First-principles data

We ran rev-vdW-DF2 on CHOH on Ni/Si-terminated NiSi(111) and found that its d_min(C–Si), adsorbate C to surface Si is 1.92 Å, its d_min(O–Si), adsorbate O to surface Si is 1.98 Å, its C–H bond distance in the adsorbate is 1.10 Å, its C–O bond distance in the adsorbate is 1.54 Å and its O–H bond distance in the adsorbate is 0.98 Å.